crystal  symmetry  system  theory  remark  result
TiO2:Ta,N (rutile, 1 Ta_Ti + 1 N_O in 16 f.u.)  -  energetically most favorable arrangement found, stress-free monoclinic cell (Cm), referred to ideal rutile axes with a ≤ b  PBEsol on r2SCAN+rVV10 geometries  not checked against measurements  mean Born dynamical charge of titanium in the a direction 6.17 e; mean Born charge of titanium in the b direction 6.17 e; mean Ti Born charge Z* parallel to the c axis 7.49 e; mean Born dynamical charge of tantalum in the a direction 7.45 e; mean Born charge of tantalum in the b direction 7.45 e; mean Ta Born charge Z* parallel to the c axis 9.02 e
the gas-phase reaction MoF6 → MoF5 + F  -  -  rev-vdW-DF2//PBE0-D3(BJ)  -  298 K enthalpy of reaction 444.2 kJ mol⁻¹
4H-SiC  P63mc  Ti on Si's site next to interstitial O, 4H polytype, charge 0, Cs symmetry, local vibrational mode: the 2nd highest of 2, in a phonon gap  HSE06 at r2SCAN's lattice  its lab check passed, but had no case like this; the structure may be metastable in r2SCAN  harmonic vibrational frequency 690 cm-1
alpha-quartz SiO2  No. 154  vacancy-phosphorus pair (V_O–P_Si), charge-state-specific ground-state geometry  HSE06  the supercell may bias an open shell's anisotropy; depends on the cell's size; not checked against measurements  Fermi level above EV at which the stable charge state changes between 0 and -1, for a hydrostatic volume change of -1.5% 6.063 eV; Fermi level above EV at which the stable charge state changes between 0 and -1, for a hydrostatic volume change of +1.5% 6.085 eV; thermodynamic transition level ε(0/-1) relative to the valence band maximum under -2% biaxial strain in the (001) plane 6.296 eV; thermodynamic transition level (0/-1) relative to the valence band maximum, uniaxial stress along [100] giving -1% strain, energetically preferred orientation 6.095 eV; thermodynamic transition level (0/-1) relative to the valence band maximum, uniaxial stress along [100] giving +1% strain, energetically preferred orientation 5.981 eV
reaction Mo(N(CH3)2)4* → Mo(CH3NCH2)(N(CH3)2)3* + H* on Si-terminated hexagonal MoSi2(10-11)  -  -  harmonic transition-state theory on optB88-vdW//rev-vdW-DF2  the same calculation in rev-vdW-DF2 missed its lab check on barriers; the barrier may be too low, as DFT didn't follow the whole path  decadic logarithm of the forward rate coefficient in s⁻¹ at 200 °C 6.0; decadic logarithm of the forward rate coefficient in s⁻¹ at 300 °C 7.5; decadic logarithm of the forward rate coefficient in s⁻¹ at 400 °C 8.6; base-10 logarithm of the per-site reverse rate constant in s⁻¹ at 300 °C and unit coverages 3.7; log₁₀ of the surface reaction probability per collision from the gas phase at 300 °C 0.0
Mo(110) (clean surface)  -  reaction MoCp2H2 → MoH(C5H5)2* + H* (MoCp2H2 = bis(cyclopentadienyl)dihydridomolybdenum) at a full inhibitor layer of bis(dimethylamino)dimethylsilane (bound by SiMe2(NMe2)2 → SiC6H17N2* + ½ H2; 2.0 per nm²), supercell area 1.54 nm², p_gas = 10 Pa  transition-state theory on optB88-vdW//r2SCAN+rVV10  not checked against measurements; from a constrained structure, not a true saddle; the inhibitors move aside, over an unknown barrier; the top may be a constrained point on the way into the layer; with estimated vibrations  lg(k/s⁻¹) for the reaction starting from the adsorbed state, 250 °C -4.2
amorphous Al2O3 with 7.2 OH per 100 Å² of surface  -  reaction Mo(CO)6 → Mo(CO)5* + CO at a full inhibitor layer of CF3COOH (bound by CF3COOH + OH* → C2O2F3* + H2O; 3.6 per nm²), less one molecule per cell,, supercell area 1.11 nm², p_gas = 10 Pa  transition-state theory on optB88-vdW//r2SCAN+rVV10  not checked against measurements; one patch of a glass that a learned potential made; the slab has a lower form; with estimated vibrations  log10(net TOF / s⁻¹) at 150 °C, without competing reactions -6.9; log10(net TOF / s⁻¹) at 250 °C, without competing reactions -4.8; log10(net TOF / s⁻¹) at 350 °C, without competing reactions -4.0
clean iridium (111) surface  -  reaction InMe3 → InMe2* + Me* (dissociative adsorption), 1.02 nm² surface cell  RPBE//r2SCAN+rVV10  not checked against measurements  E(product) − E(separated reactants) -1.07 eV
CH2/m-HfO2(-111) (clean surface)  -  adsorbed without dissociation, 0.76/nm²  r2SCAN+rVV10  a bond of the surface opens  E_def(surface) 0.95 eV; ΔE_def of the adsorbate 0.31 eV; interaction energy between the deformed adsorbate and the deformed surface -4.27 eV; change in nonlocal dispersion energy on adsorption -0.13 eV; ΔZPE of adsorption 0.26 eV; highest harmonic wavenumber of the adsorbate 3062 cm-1
non-crystalline InGaZnO4  -  H atom (of a hydroxyl; nearest O at 0.995 and 1.76 Å; its O has Zn at 1.94 Å (which has 4 O), Zn at 1.95 Å (4 O), In at 2.56 Å (4 O)) at interstitial H (charge -1; as a hydroxyl; nearest metals Zn at 2.4 Å, Zn at 2.4 Å, Zn at 2.4 Å, Zn at 2.9 Å and Zn at 3.0 Å)  r²SCAN  such values missed their lab check, which had only other elements; a learned potential made the glass; metals trap two of the electrons, and in HSE06 such forms are almost never as stable as charge +1; includes a lasting rearrangement of the glass  electric quadrupole coupling constant C_Q of the ²H nucleus 0.205 MHz; asymmetry parameter η of the electric field gradient tensor 0.03
the reaction RuO(OH)* + H* → RuO* + H2O* on Ru/Si-terminated CsCl-type RuSi(110)  -  -  harmonic transition-state theory on RPBE//rev-vdW-DF2  the saddle is only one stage's, and another may be higher; the barrier may be too low, as DFT didn't follow the whole path; DFT didn't follow the whole path  log10 of the forward rate coefficient in s⁻¹ per surface site at 200 °C, for unit coverages of the reactants 0.0; log10 of the forward rate coefficient in s⁻¹ per surface site at 300 °C, for unit coverages of the reactants 2.5; log10 of the forward rate coefficient in s⁻¹ per surface site at 400 °C, for unit coverages of the reactants 4.2; base-10 logarithm of the per-site reverse rate constant in s⁻¹ at 300 °C and unit coverages 2.8
ionization of C3H3O4⁻ to its conjugate base C3H2O4²⁻ and H⁺ in aqueous solution  -  ligand, in any protonation state: malonate  LC-ωPBE-D3(BJ)/SMD//B3LYP-D4 with no outer waters and a literature proton hydration energy  the same calculation in ωB97M-V/SMD missed its lab check; the method's mean absolute error on like measurements is 3.8 log units  acid dissociation constant (pKa) at 25 °C 14.1